According to PBEsol, a Sn-on-Bi substitution in Nb5Bi (C2/m, no. 12) (1 in 4) has a ΔE_sub of -0.92 eV.

At the PBEsol level, the (110) surface of LaOH (F-43m) (9.9 Å film) shows an electron affinity (EA) of 1.14 eV.

At the HSE06 level, a neutral missing Ru atom (site 2 of 2) in Mo2RuTe4 (P1, no. 1) (28-atom cell, from the pure elements) (remark: doubtful: it includes the strain energy of another functional's geometry) shows an E_form of 3.12 eV.

According to HSE06, Ti substituting for V in Ag3VSe4 (Pmn21) (1 in 4) has a theoretical widest band gap in the vicinity of the Fermi level of 1.054 eV and a theoretical E_LUMO − E_HOMO of 0.000 eV.

At the r²SCAN level, the (010) surface of MgPb2SnSe4 (C2/m) (4.2 Å film) shows a surface energy σ of 0.19 J/m2.

At the HSE06 level, a (10-11) film of Na2Li2PbSb2 (about 8 Å thick (on the ordered crystal's own axes)) shows an electron affinity (EA) of 3.17 eV.

According to LDA, a (100) thin film of Ca2Pd2Bi (about 8 Å thick (on the ordered crystal's own axes)) has a theoretical bandgap energy of 0.00 eV.

At the r²SCAN level, Sc3Pt2Ag3 (P-62m) shows a lattice parameter along the a axis of 7.282 Å, a cell parameter along the c axis of 3.284 Å, a D_calc of 9.343 g/cm³, a mean nearest-neighbour (NN) spacing of 2.768 Å and a min. internuclear distance of 2.733 Å.

According to PBEsol, HfAuAl (P-6m2, no. 187) has a wavenumber of the lowest-lying optical phonon at the Brillouin zone centre (negative if imaginary) of 80.28 1/cm.

At the PBEsol level, a (111) slab of Cu3Sn (Pm-3m, no. 221) (6.6 Å film) (remark: doubtful) shows a vacuum work function of 4.61 eV.

At the PBEsol level, LaRhBN (P4/nmm, no. 129) shows a mean atomic volume of 13.7 Å3/atom.

At the MACE-MPA-0+D3(BJ) (machine-learned potential) level, a neutral missing Pd atom (6-fold site) in Pd2AgS3 (P-3m1, no. 164) (36-atom cell, from the pure elements) shows an E_form of 2.34 eV.